Relaxed structures from a DFT study of OOH adsorbed on Ir(111) precovered with 2.5 Me-amd per nm²

They can include metastable forms and reference structures, such as a clean host or a free molecule. Learned potentials proposed many of the starting structures, and made any amorphous part.

A slab (C16H37Ir150N8O2), relaxed in rev-vdW-DF2 with the first 100 atoms held:
213
Lattice="13.643 0 0 -6.8215 11.8152 0 0 0 30" pbc="T T F"
Ir 1.364 0.788 6
Ir 4.093 0.788 6
Ir 6.821 0.788 6
Ir 9.55 0.788 6
Ir 12.279 0.788 6
Ir 0 3.151 6
Ir 2.729 3.151 6
Ir 5.457 3.151 6
Ir 8.186 3.151 6
Ir 10.914 3.151 6
Ir -1.364 5.514 6
Ir 1.364 5.514 6
Ir 4.093 5.514 6
Ir 6.822 5.514 6
Ir 9.55 5.514 6
Ir -2.729 7.877 6
Ir 0 7.877 6
Ir 2.729 7.877 6
Ir 5.457 7.877 6
Ir 8.186 7.877 6
Ir -4.093 10.24 6
Ir -1.364 10.24 6
Ir 1.364 10.24 6
Ir 4.093 10.24 6
Ir 6.822 10.24 6
Ir 0 0 8.228
Ir 2.729 0 8.228
Ir 5.457 0 8.228
Ir 8.186 0 8.228
Ir 10.914 0 8.228
Ir -1.364 2.363 8.228
Ir 1.364 2.363 8.228
Ir 4.093 2.363 8.228
Ir 6.822 2.363 8.228
Ir 9.55 2.363 8.228
Ir -2.729 4.726 8.228
Ir 0 4.726 8.228
Ir 2.729 4.726 8.228
Ir 5.457 4.726 8.228
Ir 8.186 4.726 8.228
Ir -4.093 7.089 8.228
Ir -1.364 7.089 8.228
Ir 1.364 7.089 8.228
Ir 4.093 7.089 8.228
Ir 6.821 7.089 8.228
Ir -5.457 9.452 8.228
Ir -2.729 9.452 8.228
Ir 0 9.452 8.228
Ir 2.729 9.452 8.228
Ir 5.457 9.452 8.228
Ir 0 1.575 10.456
Ir 2.729 1.575 10.456
Ir 5.457 1.575 10.456
Ir 8.186 1.575 10.456
Ir 10.914 1.575 10.456
Ir -1.364 3.938 10.456
Ir 1.364 3.938 10.456
Ir 4.093 3.938 10.456
Ir 6.822 3.938 10.456
Ir 9.55 3.938 10.456
Ir -2.729 6.301 10.456
Ir 0 6.301 10.456
Ir 2.729 6.301 10.456
Ir 5.457 6.301 10.456
Ir 8.186 6.301 10.456
Ir -4.093 8.665 10.456
Ir -1.364 8.665 10.456
Ir 1.364 8.665 10.456
Ir 4.093 8.665 10.456
Ir 6.821 8.665 10.456
Ir -5.457 11.027 10.456
Ir -2.729 11.027 10.456
Ir 0 11.027 10.456
Ir 2.729 11.027 10.456
Ir 5.457 11.027 10.456
Ir 1.364 0.788 12.684
Ir 4.093 0.788 12.684
Ir 6.821 0.788 12.684
Ir 9.55 0.788 12.684
Ir 12.279 0.788 12.684
Ir 0 3.151 12.684
Ir 2.729 3.151 12.684
Ir 5.457 3.151 12.684
Ir 8.186 3.151 12.684
Ir 10.914 3.151 12.684
Ir -1.364 5.514 12.684
Ir 1.364 5.514 12.684
Ir 4.093 5.514 12.684
Ir 6.822 5.514 12.684
Ir 9.55 5.514 12.684
Ir -2.729 7.877 12.684
Ir 0 7.877 12.684
Ir 2.729 7.877 12.684
Ir 5.457 7.877 12.684
Ir 8.186 7.877 12.684
Ir -4.093 10.24 12.684
Ir -1.364 10.24 12.684
Ir 1.364 10.24 12.684
Ir 4.093 10.24 12.684
Ir 6.822 10.24 12.684
Ir -0.006 0.016 14.915
Ir 5.46 0.016 14.916
Ir -1.356 2.365 14.902
Ir 1.348 2.352 14.915
Ir 4.091 2.363 14.908
Ir 6.804 2.353 14.907
Ir 9.546 2.366 14.872
Ir -2.714 4.718 14.914
Ir -0.01 4.714 14.907
Ir 2.74 4.714 14.908
Ir 5.441 4.714 14.911
Ir 8.188 4.748 14.914
Ir -4.093 7.088 14.908
Ir -1.359 7.088 14.882
Ir 1.37 7.107 14.904
Ir 4.094 7.111 14.907
Ir 6.839 7.08 14.91
Ir -5.442 9.441 14.911
Ir -2.74 9.441 14.915
Ir 0.019 9.445 14.919
Ir 5.439 9.446 14.918
Ir -4.09 11.812 14.88
Ir 1.378 11.807 14.914
Ir 4.092 11.813 14.9
Ir 2.733 9.475 14.96
Ir 10.881 1.591 17.048
Ir -2.698 6.302 17.049
Ir 2.724 6.267 17.042
Ir 5.455 6.298 17.048
Ir 6.806 8.688 17.049
Ir 2.711 1.544 17.055
Ir 8.195 1.607 17.056
Ir 6.85 3.946 17.051
Ir 9.549 3.926 17.063
Ir 1.384 3.95 17.055
Ir -0.004 6.294 17.059
Ir -1.369 8.658 17.062
Ir -5.459 11.028 17.058
Ir -2.732 11.036 17.066
Ir -0.022 11.017 17.057
Ir 5.461 11.03 17.068
Ir 0.002 1.581 17.2
Ir 5.465 1.579 17.198
Ir -1.357 3.937 17.193
Ir 4.1 3.933 17.19
Ir 8.183 6.309 17.195
Ir 1.352 8.636 17.197
Ir 4.094 8.639 17.19
Ir -4.101 8.663 17.206
Ir 2.711 11.069 17.189
H 10.896 0.62 19.21
N 5.392 1.769 19.245
N -1.283 3.767 19.245
N 4.151 3.755 19.24
N 8.255 6.462 19.248
N 1.573 8.539 19.236
N 3.916 8.577 19.231
O 2.575 11.227 19.169
N -0.111 1.74 19.251
N -4.186 8.474 19.26
H 1.277 0.191 19.439
H 6.801 4.969 19.413
H -1.993 5.724 19.43
H 3.44 5.71 19.444
H -0.462 8.117 19.437
H 5.968 8.213 19.414
H -3.438 10.416 19.442
H 6.934 0.365 19.46
C -0.792 2.701 19.888
C 4.671 2.7 19.881
C 8.928 7.421 19.896
C 2.746 8.666 19.873
O 3.769 11.738 19.863
C -1.937 4.807 20.036
C 3.46 4.776 20.026
C 7.58 5.432 20.038
C 0.358 8.524 20.047
C 5.14 8.593 20.032
C 0.515 0.69 20.055
C 6.1 0.772 20.05
C -3.577 9.526 20.073
H 2.407 4.494 20.224
H 10.67 4.521 20.299
H 8.273 4.625 20.342
H 5.395 9.621 20.346
H -1.382 11.744 20.326
H -2.579 9.232 20.448
H 0.07 9.545 20.359
H 6.603 11.737 20.363
H 1.016 1.103 20.948
H 7.089 5.854 20.931
H 0.468 7.884 20.939
H 5.053 7.943 20.92
H -4.217 9.808 20.927
H 6.531 1.215 20.963
H -1.374 5.041 20.956
H 3.975 4.98 20.979
C 4.408 2.542 21.364
C -1.038 2.56 21.375
C 9.111 7.306 21.395
C 2.753 8.926 21.362
H 3.414 2.929 21.618
H 3.61 9.553 21.628
H 4.44 1.486 21.653
H 12.564 1.505 21.664
H 11.647 3.013 21.653
H 9.104 6.258 21.712
H -3.576 7.744 21.705
H 1.85 9.465 21.663
H 8.311 7.831 21.944
H 2.81 7.991 21.944
H -0.247 3.048 21.969
H 5.147 3.083 21.977

A slab (C16H37Ir150N8O2), relaxed in rev-vdW-DF2 with the first 100 atoms held:
213
Lattice="13.643 0 0 -6.8215 11.8152 0 0 0 30" pbc="T T F"
Ir 1.364 0.788 6
Ir 4.093 0.788 6
Ir 6.821 0.788 6
Ir 9.55 0.788 6
Ir 12.279 0.788 6
Ir 0 3.151 6
Ir 2.729 3.151 6
Ir 5.457 3.151 6
Ir 8.186 3.151 6
Ir 10.914 3.151 6
Ir -1.364 5.514 6
Ir 1.364 5.514 6
Ir 4.093 5.514 6
Ir 6.822 5.514 6
Ir 9.55 5.514 6
Ir -2.729 7.877 6
Ir 0 7.877 6
Ir 2.729 7.877 6
Ir 5.457 7.877 6
Ir 8.186 7.877 6
Ir -4.093 10.24 6
Ir -1.364 10.24 6
Ir 1.364 10.24 6
Ir 4.093 10.24 6
Ir 6.822 10.24 6
Ir 0 0 8.228
Ir 2.729 0 8.228
Ir 5.457 0 8.228
Ir 8.186 0 8.228
Ir 10.914 0 8.228
Ir -1.364 2.363 8.228
Ir 1.364 2.363 8.228
Ir 4.093 2.363 8.228
Ir 6.822 2.363 8.228
Ir 9.55 2.363 8.228
Ir -2.729 4.726 8.228
Ir 0 4.726 8.228
Ir 2.729 4.726 8.228
Ir 5.457 4.726 8.228
Ir 8.186 4.726 8.228
Ir -4.093 7.089 8.228
Ir -1.364 7.089 8.228
Ir 1.364 7.089 8.228
Ir 4.093 7.089 8.228
Ir 6.821 7.089 8.228
Ir -5.457 9.452 8.228
Ir -2.729 9.452 8.228
Ir 0 9.452 8.228
Ir 2.729 9.452 8.228
Ir 5.457 9.452 8.228
Ir 0 1.575 10.456
Ir 2.729 1.575 10.456
Ir 5.457 1.575 10.456
Ir 8.186 1.575 10.456
Ir 10.914 1.575 10.456
Ir -1.364 3.938 10.456
Ir 1.364 3.938 10.456
Ir 4.093 3.938 10.456
Ir 6.822 3.938 10.456
Ir 9.55 3.938 10.456
Ir -2.729 6.301 10.456
Ir 0 6.301 10.456
Ir 2.729 6.301 10.456
Ir 5.457 6.301 10.456
Ir 8.186 6.301 10.456
Ir -4.093 8.665 10.456
Ir -1.364 8.665 10.456
Ir 1.364 8.665 10.456
Ir 4.093 8.665 10.456
Ir 6.821 8.665 10.456
Ir -5.457 11.027 10.456
Ir -2.729 11.027 10.456
Ir 0 11.027 10.456
Ir 2.729 11.027 10.456
Ir 5.457 11.027 10.456
Ir 1.364 0.788 12.684
Ir 4.093 0.788 12.684
Ir 6.821 0.788 12.684
Ir 9.55 0.788 12.684
Ir 12.279 0.788 12.684
Ir 0 3.151 12.684
Ir 2.729 3.151 12.684
Ir 5.457 3.151 12.684
Ir 8.186 3.151 12.684
Ir 10.914 3.151 12.684
Ir -1.364 5.514 12.684
Ir 1.364 5.514 12.684
Ir 4.093 5.514 12.684
Ir 6.822 5.514 12.684
Ir 9.55 5.514 12.684
Ir -2.729 7.877 12.684
Ir 0 7.877 12.684
Ir 2.729 7.877 12.684
Ir 5.457 7.877 12.684
Ir 8.186 7.877 12.684
Ir -4.093 10.24 12.684
Ir -1.364 10.24 12.684
Ir 1.364 10.24 12.684
Ir 4.093 10.24 12.684
Ir 6.822 10.24 12.684
Ir 0.004 0.025 14.904
Ir -1.343 2.359 14.901
Ir 1.362 2.359 14.901
Ir 4.093 2.359 14.866
Ir 6.819 2.373 14.902
Ir 9.551 2.385 14.9
Ir 0.017 4.72 14.905
Ir 2.714 4.714 14.908
Ir 5.459 4.729 14.915
Ir 10.899 4.72 14.898
Ir -1.36 7.111 14.897
Ir 1.369 7.1 14.873
Ir 4.112 7.074 14.909
Ir 9.537 7.079 14.9
Ir 5.46 9.446 14.877
Ir 8.186 9.448 14.871
Ir -2.722 9.454 14.908
Ir 2.728 9.484 14.922
Ir -4.081 11.805 14.909
Ir -1.364 11.801 14.943
Ir 1.375 11.802 14.949
Ir 4.07 11.808 14.921
Ir 8.169 4.716 14.961
Ir 6.823 7.061 14.954
Ir -0.014 9.472 14.966
Ir 2.748 1.573 17.043
Ir 5.422 1.599 17.049
Ir 8.193 1.623 17.044
Ir 10.923 1.602 17.039
Ir -1.377 3.963 17.046
Ir -2.689 6.322 17.032
Ir -4.123 8.669 17.04
Ir 4.052 3.905 17.052
Ir 0.016 6.305 17.052
Ir 2.719 6.31 17.055
Ir 1.382 8.616 17.065
Ir 4.101 8.658 17.057
Ir 6.818 8.695 17.064
Ir -5.472 11.009 17.055
Ir 5.488 11.005 17.051
Ir -0.012 1.576 17.184
Ir 1.345 3.933 17.199
Ir 6.765 3.924 17.194
Ir 9.571 3.959 17.192
Ir 5.443 6.303 17.189
Ir 8.242 6.326 17.189
Ir -1.369 8.662 17.194
Ir -2.74 11.016 17.186
Ir 0.017 11.05 17.154
Ir 2.767 11.029 17.211
O 2.751 11.161 19.035
O 0.137 11.213 19.123
N 0.076 1.709 19.237
N 1.254 3.732 19.249
N 6.501 4.004 19.233
N 9.626 4.17 19.235
N 5.45 6.099 19.243
N 8.597 6.273 19.232
N -1.5 8.802 19.236
N -2.708 10.807 19.227
H 1.122 11.19 19.325
H 12.251 0.223 19.436
H 2.667 0.481 19.423
H 7.665 2.273 19.434
H 10.139 2.157 19.512
H 1.919 5.698 19.465
H -0.733 6.872 19.467
H 7.455 8.007 19.481
H 4.908 8.112 19.45
C 9.304 5.316 19.847
C 0.763 2.659 19.881
C 5.862 4.99 19.872
C -1.983 9.88 19.866
C 3.472 0.032 20.024
C 13.079 0.651 20.021
C 6.894 2.821 19.994
C 10.295 3.127 20.01
C 1.906 4.766 20.048
C 4.864 7.181 20.036
C 8.271 7.479 19.992
C -0.749 7.826 20.019
H -4.513 8.178 20.034
H 6.047 2.118 20.117
H 11.388 3.298 20.06
H 0.3 8.15 20.161
H -6.681 11.642 20.242
H 4.18 0.84 20.29
H 2.957 4.498 20.267
H 3.798 6.996 20.262
H -3.798 11.436 20.945
H 12.654 1.035 20.962
H 9.886 3.047 21.03
H 7.308 3.075 20.983
H 1.37 4.961 20.992
H 7.94 7.241 21.017
H 5.413 7.352 20.976
H -1.213 7.643 21.002
C 9.803 5.554 21.258
C -1.701 10.054 21.341
C 1.023 2.506 21.366
C 5.576 4.82 21.35
H -2.893 5.028 21.422
H -3.661 6.621 21.429
H 2.007 2.913 21.627
H 5.279 3.785 21.564
H -0.695 9.689 21.573
H -1.734 11.111 21.617
H 1.008 1.451 21.659
H 4.768 5.477 21.684
H 0.27 3.036 21.974
H 6.466 5.04 21.963
H 9.088 5.205 22.021
H -2.424 9.507 21.971

A slab (C16H37Ir150N8O2), relaxed in rev-vdW-DF2 with the first 100 atoms held:
213
Lattice="13.643 0 0 -6.8215 11.8152 0 0 0 30" pbc="T T F"
Ir 1.364 0.788 6
Ir 4.093 0.788 6
Ir 6.821 0.788 6
Ir 9.55 0.788 6
Ir 12.279 0.788 6
Ir 0 3.151 6
Ir 2.729 3.151 6
Ir 5.457 3.151 6
Ir 8.186 3.151 6
Ir 10.914 3.151 6
Ir -1.364 5.514 6
Ir 1.364 5.514 6
Ir 4.093 5.514 6
Ir 6.822 5.514 6
Ir 9.55 5.514 6
Ir -2.729 7.877 6
Ir 0 7.877 6
Ir 2.729 7.877 6
Ir 5.457 7.877 6
Ir 8.186 7.877 6
Ir -4.093 10.24 6
Ir -1.364 10.24 6
Ir 1.364 10.24 6
Ir 4.093 10.24 6
Ir 6.822 10.24 6
Ir 0 0 8.228
Ir 2.729 0 8.228
Ir 5.457 0 8.228
Ir 8.186 0 8.228
Ir 10.914 0 8.228
Ir -1.364 2.363 8.228
Ir 1.364 2.363 8.228
Ir 4.093 2.363 8.228
Ir 6.822 2.363 8.228
Ir 9.55 2.363 8.228
Ir -2.729 4.726 8.228
Ir 0 4.726 8.228
Ir 2.729 4.726 8.228
Ir 5.457 4.726 8.228
Ir 8.186 4.726 8.228
Ir -4.093 7.089 8.228
Ir -1.364 7.089 8.228
Ir 1.364 7.089 8.228
Ir 4.093 7.089 8.228
Ir 6.821 7.089 8.228
Ir -5.457 9.452 8.228
Ir -2.729 9.452 8.228
Ir 0 9.452 8.228
Ir 2.729 9.452 8.228
Ir 5.457 9.452 8.228
Ir 0 1.575 10.456
Ir 2.729 1.575 10.456
Ir 5.457 1.575 10.456
Ir 8.186 1.575 10.456
Ir 10.914 1.575 10.456
Ir -1.364 3.938 10.456
Ir 1.364 3.938 10.456
Ir 4.093 3.938 10.456
Ir 6.822 3.938 10.456
Ir 9.55 3.938 10.456
Ir -2.729 6.301 10.456
Ir 0 6.301 10.456
Ir 2.729 6.301 10.456
Ir 5.457 6.301 10.456
Ir 8.186 6.301 10.456
Ir -4.093 8.665 10.456
Ir -1.364 8.665 10.456
Ir 1.364 8.665 10.456
Ir 4.093 8.665 10.456
Ir 6.821 8.665 10.456
Ir -5.457 11.027 10.456
Ir -2.729 11.027 10.456
Ir 0 11.027 10.456
Ir 2.729 11.027 10.456
Ir 5.457 11.027 10.456
Ir 1.364 0.788 12.684
Ir 4.093 0.788 12.684
Ir 6.821 0.788 12.684
Ir 9.55 0.788 12.684
Ir 12.279 0.788 12.684
Ir 0 3.151 12.684
Ir 2.729 3.151 12.684
Ir 5.457 3.151 12.684
Ir 8.186 3.151 12.684
Ir 10.914 3.151 12.684
Ir -1.364 5.514 12.684
Ir 1.364 5.514 12.684
Ir 4.093 5.514 12.684
Ir 6.822 5.514 12.684
Ir 9.55 5.514 12.684
Ir -2.729 7.877 12.684
Ir 0 7.877 12.684
Ir 2.729 7.877 12.684
Ir 5.457 7.877 12.684
Ir 8.186 7.877 12.684
Ir -4.093 10.24 12.684
Ir -1.364 10.24 12.684
Ir 1.364 10.24 12.684
Ir 4.093 10.24 12.684
Ir 6.822 10.24 12.684
Ir 8.187 0.003 14.901
Ir 1.361 2.381 14.905
Ir 4.096 2.366 14.877
Ir 6.84 2.35 14.91
Ir 12.263 2.351 14.908
Ir 0.001 4.724 14.905
Ir 2.713 4.718 14.91
Ir 5.454 4.748 14.913
Ir 8.187 4.724 14.88
Ir 10.915 4.721 14.88
Ir -4.09 7.113 14.915
Ir -1.354 7.076 14.916
Ir 1.352 7.078 14.911
Ir 4.092 7.091 14.907
Ir 6.805 7.084 14.914
Ir -5.443 9.445 14.915
Ir 0.001 9.445 14.868
Ir 2.747 9.442 14.914
Ir -2.73 9.45 14.906
Ir 5.44 9.46 14.948
Ir -4.075 11.806 14.908
Ir -1.374 11.804 14.914
Ir 4.094 11.812 14.926
Ir 6.807 11.802 14.907
Ir 9.543 2.334 14.96
Ir 0.029 1.596 17.046
Ir 2.728 6.291 17.04
Ir -1.334 8.662 17.047
Ir 6.842 8.669 17.05
Ir -5.461 11.055 17.048
Ir 2.739 1.581 17.055
Ir 5.44 1.591 17.053
Ir -1.393 3.938 17.052
Ir 4.099 3.923 17.063
Ir 6.82 3.941 17.055
Ir 9.545 3.976 17.065
Ir -2.737 6.285 17.068
Ir 8.199 6.284 17.06
Ir 1.345 8.676 17.056
Ir -0.002 10.998 17.066
Ir 2.692 11.008 17.06
Ir 8.171 1.584 17.189
Ir 10.942 1.577 17.19
Ir 1.371 3.946 17.198
Ir 0.002 6.299 17.194
Ir 5.466 6.299 17.189
Ir 4.085 8.648 17.197
Ir -4.096 8.672 17.194
Ir -2.735 11.033 17.201
Ir 5.478 11.058 17.191
N 11.153 1.485 19.24
O 7.985 1.629 19.164
N 0.082 6.127 19.249
N 5.324 6.427 19.242
N 3.998 8.356 19.238
N -4.001 8.837 19.246
N -2.795 10.848 19.25
N 5.527 11.286 19.237
H 1.056 11.52 19.195
N 1.249 4.096 19.25
H 4.77 0.981 19.438
H 2.649 2.56 19.445
H 9.879 3.137 19.428
H 8.175 7.364 19.437
H 6.422 9.406 19.43
H 6.85 5.019 19.498
H -0.621 8.085 19.45
H 3.153 10.249 19.517
O 8.22 0.362 19.87
C 11.87 0.552 19.871
C 0.564 5.053 19.887
C 4.499 7.28 19.86
C -3.309 9.79 19.887
C 10.628 2.603 20.027
C 1.855 3.028 20.044
C 5.957 5.373 20.034
C -0.59 7.156 20.039
C 8.977 7.809 20.044
C 3.16 9.269 20.011
C 6.345 10.346 19.998
C 4.665 0.077 20.055
H 2.11 8.915 20.053
H 7.376 10.728 20.138
H 5.29 4.498 20.158
H 1.122 2.236 20.29
H 11.43 3.324 20.281
H -1.637 6.872 20.261
H -3.977 6.988 20.319
H -1.14 11.607 20.377
H 4.056 0.338 20.938
H 10.122 2.252 20.939
H 2.312 3.411 20.972
H 6.276 5.739 21.023
H -0.059 7.368 20.982
H 8.521 8.226 20.958
H 3.538 9.412 21.036
H 5.903 10.113 20.982
C 12.179 0.716 21.344
C 4.085 7 21.29
C 0.301 4.908 21.373
C -3.085 9.661 21.379
H 4.146 5.928 21.507
H 3.048 7.318 21.452
H 13.204 0.391 21.562
H -0.677 5.329 21.634
H 12.083 1.758 21.662
H 0.301 3.855 21.67
H -3.094 8.611 21.688
H -2.116 10.088 21.66
H 11.494 0.112 21.962
H 1.062 5.429 21.978
H 4.716 7.531 22.022
H -3.862 10.19 21.957

A slab (C16H37Ir150N8O2), relaxed in rev-vdW-DF2 with the first 100 atoms held:
213
Lattice="13.643 0 0 -6.8215 11.8152 0 0 0 30" pbc="T T F"
Ir 1.364 0.788 6
Ir 4.093 0.788 6
Ir 6.821 0.788 6
Ir 9.55 0.788 6
Ir 12.279 0.788 6
Ir 0 3.151 6
Ir 2.729 3.151 6
Ir 5.457 3.151 6
Ir 8.186 3.151 6
Ir 10.914 3.151 6
Ir -1.364 5.514 6
Ir 1.364 5.514 6
Ir 4.093 5.514 6
Ir 6.822 5.514 6
Ir 9.55 5.514 6
Ir -2.729 7.877 6
Ir 0 7.877 6
Ir 2.729 7.877 6
Ir 5.457 7.877 6
Ir 8.186 7.877 6
Ir -4.093 10.24 6
Ir -1.364 10.24 6
Ir 1.364 10.24 6
Ir 4.093 10.24 6
Ir 6.822 10.24 6
Ir 0 0 8.228
Ir 2.729 0 8.228
Ir 5.457 0 8.228
Ir 8.186 0 8.228
Ir 10.914 0 8.228
Ir -1.364 2.363 8.228
Ir 1.364 2.363 8.228
Ir 4.093 2.363 8.228
Ir 6.822 2.363 8.228
Ir 9.55 2.363 8.228
Ir -2.729 4.726 8.228
Ir 0 4.726 8.228
Ir 2.729 4.726 8.228
Ir 5.457 4.726 8.228
Ir 8.186 4.726 8.228
Ir -4.093 7.089 8.228
Ir -1.364 7.089 8.228
Ir 1.364 7.089 8.228
Ir 4.093 7.089 8.228
Ir 6.821 7.089 8.228
Ir -5.457 9.452 8.228
Ir -2.729 9.452 8.228
Ir 0 9.452 8.228
Ir 2.729 9.452 8.228
Ir 5.457 9.452 8.228
Ir 0 1.575 10.456
Ir 2.729 1.575 10.456
Ir 5.457 1.575 10.456
Ir 8.186 1.575 10.456
Ir 10.914 1.575 10.456
Ir -1.364 3.938 10.456
Ir 1.364 3.938 10.456
Ir 4.093 3.938 10.456
Ir 6.822 3.938 10.456
Ir 9.55 3.938 10.456
Ir -2.729 6.301 10.456
Ir 0 6.301 10.456
Ir 2.729 6.301 10.456
Ir 5.457 6.301 10.456
Ir 8.186 6.301 10.456
Ir -4.093 8.665 10.456
Ir -1.364 8.665 10.456
Ir 1.364 8.665 10.456
Ir 4.093 8.665 10.456
Ir 6.821 8.665 10.456
Ir -5.457 11.027 10.456
Ir -2.729 11.027 10.456
Ir 0 11.027 10.456
Ir 2.729 11.027 10.456
Ir 5.457 11.027 10.456
Ir 1.364 0.788 12.684
Ir 4.093 0.788 12.684
Ir 6.821 0.788 12.684
Ir 9.55 0.788 12.684
Ir 12.279 0.788 12.684
Ir 0 3.151 12.684
Ir 2.729 3.151 12.684
Ir 5.457 3.151 12.684
Ir 8.186 3.151 12.684
Ir 10.914 3.151 12.684
Ir -1.364 5.514 12.684
Ir 1.364 5.514 12.684
Ir 4.093 5.514 12.684
Ir 6.822 5.514 12.684
Ir 9.55 5.514 12.684
Ir -2.729 7.877 12.684
Ir 0 7.877 12.684
Ir 2.729 7.877 12.684
Ir 5.457 7.877 12.684
Ir 8.186 7.877 12.684
Ir -4.093 10.24 12.684
Ir -1.364 10.24 12.684
Ir 1.364 10.24 12.684
Ir 4.093 10.24 12.684
Ir 6.822 10.24 12.684
Ir -0.002 0.015 14.889
Ir 8.189 0.016 14.909
Ir 10.914 0.016 14.908
Ir 1.364 2.37 14.884
Ir 4.097 2.374 14.888
Ir 6.836 2.352 14.907
Ir 9.547 2.359 14.91
Ir 12.267 2.356 14.906
Ir -2.712 4.716 14.896
Ir 2.721 4.722 14.896
Ir 8.184 4.741 14.91
Ir -1.345 7.075 14.914
Ir 1.366 7.093 14.909
Ir 4.114 7.084 14.905
Ir 9.533 7.093 14.948
Ir -2.744 9.432 14.912
Ir 0.021 9.437 14.904
Ir 2.719 9.444 14.902
Ir 5.475 9.445 14.911
Ir 8.186 9.442 14.91
Ir -4.089 11.801 14.858
Ir -1.361 11.804 14.873
Ir 0.027 4.73 14.964
Ir 5.442 4.737 14.95
Ir 6.825 7.104 14.958
Ir 2.767 1.505 17.036
Ir 6.813 3.888 17.049
Ir 9.574 3.95 17.047
Ir 2.749 6.33 17.032
Ir -1.377 8.69 17.045
Ir 2.739 10.998 17.044
Ir -5.454 11.087 17.036
Ir 5.468 11.052 17.047
Ir 0.011 1.534 17.121
Ir 5.446 1.553 17.057
Ir -1.427 3.946 17.126
Ir 4.082 3.938 17.106
Ir -2.711 6.285 17.052
Ir 4.09 8.682 17.054
Ir -2.725 11.039 17.06
Ir -0.023 11.029 17.052
Ir 10.868 1.533 17.215
Ir 8.169 1.561 17.193
Ir 1.425 3.995 17.196
Ir 8.173 6.244 17.187
Ir 5.471 6.304 17.192
Ir -0.017 6.365 17.217
Ir -4.086 8.678 17.184
Ir 1.36 8.687 17.199
Ir 6.833 8.718 17.186
O -0.03 3.131 18.393
O 2.85 3.872 18.897
N 8.318 1.583 19.247
H 2.816 2.922 19.158
N 7.979 6.04 19.235
N 5.643 6.203 19.243
N -4.249 8.837 19.229
N 7.059 8.973 19.227
N 10.659 1.52 19.273
N 0.112 6.544 19.275
N 1.306 8.56 19.253
H 6.27 1.191 19.418
H 10.048 6.207 19.443
H 1.984 10.533 19.397
H 12.655 0.949 19.513
H -1.347 5.071 19.522
H 3.634 6.733 19.457
H -2.239 8.32 19.478
H 4.994 8.805 19.456
C 8.238 9.107 19.846
C 9.483 1.644 19.9
C 6.802 5.968 19.868
C 0.798 7.508 19.903
C 7.082 1.616 20.028
C 9.196 5.791 20
C 4.419 6.231 20.045
C -3.013 8.899 20.007
C 5.847 9.245 19.991
C 1.877 9.649 20.044
C 11.857 1.413 20.106
H 9.391 4.707 20.12
C -0.546 5.538 20.108
H -2.638 9.937 20.091
H 5.649 10.332 20.068
H 6.787 2.651 20.285
H 4.046 5.217 20.267
H 12.229 2.402 20.427
H 0.152 4.735 20.405
H 2.883 9.4 20.432
H 7.159 1.013 20.948
H 1.221 9.926 20.888
H 11.678 0.782 20.992
H -0.998 5.989 21.008
H 9.17 6.273 20.992
H 4.559 6.795 20.983
H -3.138 8.465 21.014
H 5.887 8.808 21.005
C 6.77 5.58 21.333
C -5.376 9.62 21.27
C 9.476 1.885 21.397
C 1.021 7.39 21.396
H 7.436 10.312 21.448
H -4.446 10.163 21.466
H 7.612 4.926 21.585
H 5.844 5.044 21.57
H 10.366 2.446 21.703
H 8.594 2.462 21.695
H 1.127 6.338 21.686
H 1.933 7.916 21.698
H 9.463 0.939 21.965
H 6.823 6.464 21.992
H 0.182 7.816 21.973
H 8.189 8.804 22.009
